Simulation summary

WC predicts that Cr3Mo3Ge2 (R32) (1 + 1 superlattice) has a density of states within about 0.4 eV of the Fermi level of 0.688 states/eV per atom.

vdW-DF-cx gives the yttrium germanide YGe2 (#12) a density of states within about 0.4 eV of the Fermi level of 0.446 states/eV per atom.

TM predicts that the yttrium lutetium tantalum nitride YLuTa2N4 (#187) (2 + 2 superlattice) has a density of states within about 0.4 eV of the Fermi level of 0.042 states/eV per atom.

r²SCAN gives PdB (Pnma) (remark: doubtful: it relaxed to a cell whose proportions differ from the given one's by over 8%) a density of states within about 0.4 eV of the Fermi level of 0.350 states/eV per atom.

HISS predicts that the Y-Os compound YOs2 (#227) has a density of states within about 0.4 eV of the Fermi level of 0.682 states/eV per atom.

DFT-LDA gives the Nb-W-Al compound Nb2WAl (#123) a density of states within about 0.4 eV of the Fermi level of 0.759 states/eV per atom.

GGA-PBEsol gives V2SnSb (Pmma) (2 + 2 superlattice) a density of states within about 0.4 eV of the Fermi level of 0.736 states/eV per atom.

BLYP predicts that Ba2PtCuBiSb (P-6m2) (1 + 1 superlattice) has a density of states within about 0.4 eV of the Fermi level of 0.449 states/eV per atom.

HSE gives Mn2FeIr2CoAlGa (#115) (2 + 2 superlattice) (remark: doubtful: the cell's symmetry or starting geometry may have kept it from a lower structure) a density of states within about 0.4 eV of the Fermi level of 0.322 states/eV per atom and a spin polarisation near the Fermi level of -15.38 %.

DFT-LDA predicts that the palladium sulfide Pd3S (#63) has a density of states within about 0.4 eV of the Fermi level of 0.568 states/eV per atom.

WC predicts that the Sc-Ni-Zn-Au compound Sc2Ni8ZnAu (#115) (2 + 2 superlattice) has a density of states within about 0.4 eV of the Fermi level of 0.944 states/eV per atom.

SCAN predicts that the cobalt zinc tin germanide Co2Zn2SnGe (#38) (1 + 1 superlattice) has a density of states within about 0.4 eV of the Fermi level of 0.566 states/eV per atom.

v2-sregTM gives RuSn2 (I4/mcm) a density of states within about 0.4 eV of the Fermi level of 0.661 states/eV per atom.

DFT-LDA gives bct Sn (#139) a density of states within about 0.4 eV of the Fermi level of 0.540 states/eV per atom.

GGA-PBEsol predicts that Mn2Co4AlGe (P4/nmm) (2 + 2 superlattice) has a density of states within about 0.4 eV of the Fermi level of 0.495 states/eV per atom, a spin polarisation near the Fermi level of 70.81 %, a largest spin moment on one atom of 2.852 μB, a magnetocrystalline anisotropy (positive for an easy axis) of 0.003 meV/atom, a magnetocrystalline anisotropy per volume (positive for an easy axis) of 0.047 MJ/m³ and an orbital moment of the most magnetic element of 0.015 μB.

MS-PBEl predicts that the Ba-Ag-In compound Ba2Ag2In (#71) has a density of states within about 0.4 eV of the Fermi level of 0.612 states/eV per atom.

AM05 predicts that the Zr-Rh-Cu compound Zr4RhCu (#65) has a density of states within about 0.4 eV of the Fermi level of 0.695 states/eV per atom.

r2SCAN+rVV10 gives Mn2Cu5Ni5 (Pmm2) (1 + 1 superlattice) (remark: not the ground state) a density of states within about 0.4 eV of the Fermi level of 0.666 states/eV per atom, a spin polarisation near the Fermi level of -43.98 % and a largest spin moment on one atom of 3.866 μB.

BEEF-vdW predicts that PdPt2NiSiGe (#156) (4 + 4 superlattice) has a density of states within about 0.4 eV of the Fermi level of 0.334 states/eV per atom.

r²SCAN predicts that the Zr-Mn-Zn-Cu compound ZrMnZn3Cu (#160) has a density of states within about 0.4 eV of the Fermi level of 0.568 states/eV per atom, a spin polarisation near the Fermi level of -76.44 % and a largest spin moment on one atom of 3.612 μB.

OFR2 predicts that Cs2Cd2PBi (#99) has a density of states within about 0.4 eV of the Fermi level of 0.111 states/eV per atom.

r2SCAN+rVV10 gives the Mn-Sn-Ni compound MnSnNi6 (#123) (2 + 2 superlattice) a density of states within about 0.4 eV of the Fermi level of 0.655 states/eV per atom, a spin polarisation near the Fermi level of -22.20 % and a largest spin moment on one atom of 3.618 μB.

HSE gives B2 MoW (Pm-3m) (1 + 1 superlattice) a density of states within about 0.4 eV of the Fermi level of 0.392 states/eV per atom, a shear modulus (Hill average) of 157.9 GPa, a Young's modulus (Hill average) of 405.2 GPa, a Poisson's ratio (Hill average) of 0.282, a longitudinal speed of sound in a polycrystal of 5.918 km/s and a transverse speed of sound in a polycrystal of 3.258 km/s.

GGA-PBEsol predicts that InSn (P-6m2) (1 + 1 superlattice) has a density of states within about 0.4 eV of the Fermi level of 0.531 states/eV per atom.